Ag1 Al3 (space group Pmmn)
functional: EAM (force field)
mean atomic volume: 16.7 Å^3/atom